Simulation summary

Ca2Mn2VO8 (C2, #5) by DFT-PBEsol → magnetic moment per atom 0.5 μB/atom
Co3Ni2 (R-3m, #166), (11-20)-oriented surface, 3.7 Å film by DFT-PBEsol → average nearest-neighbor distance ⟨dNN⟩ 2.305 Å, film thickness measured between the outermost atomic centers 2.293 Å, shortest interatomic distance d_min 2.239 Å
Sn4GeSiC2 (Pm) by DFT-HSE06 (remark: doubtful: it includes the strain energy of another functional's geometry) → ΔH_mix relative to Ge5SiC2 (Pm) and Sn5SiC2 (Pm) -25.41 meV per atom
RhCoHgAl (F-43m, #216) by DFT-r2SCAN → N(E) within ~0.4 eV of EF 0.553 states/eV per atom, spin polarization near the Fermi level -26.01 %, highest spin magnetic moment among all atomic sites 1.553 μ_B
Pb5SnS4Se2 (P-3m1, #164) by DFT-PBEsol → atomic volume 26 Å3/atom
Rh4CoNi4 (I4/mmm, #139), (100)-oriented surface, 7.6 Å film by DFT-PBEsol → spin polarization near the Fermi level -15.10 %
ZrNbTe4 (C2/m, #12) by rev-vdW-DF2 → N(E) within ~0.2 eV of EF 0.578 states/eV per atom
Ni5Ga2Si (I4/mmm, #139), (100)-oriented surface, 9.1 Å film by DFT-PBEsol → surface energy 1.8 J m-2